Calculated properties

[DFT-r2SCAN] PbVO2(PO4) [#14]: dE_g/dP = -43.9 meV/GPa, calculated bandgap volume deformation potential αV = 3.17 eV, calculated volume deformation potential of the minimum direct band gap = 3.27 eV, K = 72.1 GPa
[r2SCAN+rVV10] C4H5N9Zn [#14]: dE_g/dP = -79.3 meV/GPa, calculated bandgap volume deformation potential αV = 1.02 eV, calculated volume deformation potential of the minimum direct band gap = 1.21 eV, K = 12.9 GPa